a-GaZnO (Ga:Zn = 1:1), O atom (bonded to 2 Ga and 1 Zn; 2.82 Å from the defect) at an O vacancy holding one H (charge +1; as H on metal; the missing O was bonded to 1 Ga and 3 Zn; nearest metals Zn at 2.0 Å, Zn at 2.0 Å, Ga at 2.1 Å, Zn at 2.1 Å and Ga at 3.2 Å)
functional: r2SCAN meta-GGA
remark: such values missed their lab check; a learned potential made the glass
¹⁷O quadrupole coupling constant (C_Q): 5.46 MHz
asymmetry η_Q of the quadrupole coupling tensor: 0.60

amorphous multicomponent oxide with In, Ga and Zn cations in a mole ratio of 2:1:2, O atom (bonded to 3 In and 1 Zn; 3.71 Å from the defect) at an O vacancy holding two H (charge 0; as two H on metals; the missing O was bonded to 3 In and 1 Zn; nearest metals In at 2.0 Å, Zn at 2.1 Å, In at 2.2 Å, In at 2.3 Å and Zn at 3.6 Å)
functional: LAK on r2SCAN geometries
remark: such values missed their lab check; a learned potential made the glass
¹⁷O quadrupole coupling constant (C_Q): 2.03 MHz

amorphous In-Ga oxide (In:Ga = 1:5), O atom (bonded to 3 Ga; 3.58 Å from the defect) at interstitial H (charge +1; as a hydroxyl; nearest metals Ga at 2.4 Å, Ga at 2.6 Å, Ga at 2.7 Å, In at 2.8 Å and In at 2.9 Å)
functional: LAK on r2SCAN geometries
remark: such values missed their lab check; a learned potential made the glass
¹⁷O quadrupole coupling constant (C_Q): 4.98 MHz

amorphous multicomponent oxide with In, Ga and Zn cations in a mole ratio of 1:4:1, O atom (bonded to 1 In, 1 Ga and 1 Zn; 3.42 Å from the defect) at an O vacancy (charge +2; the missing O was bonded to 1 In and 2 Ga; nearest metals Ga at 2.1 Å, In at 2.1 Å, Ga at 2.6 Å, Ga at 3.0 Å and In at 3.5 Å)
functional: LAK on r2SCAN geometries
remark: such values missed their lab check; a learned potential made the glass
¹⁷O quadrupole coupling constant (C_Q): 4.29 MHz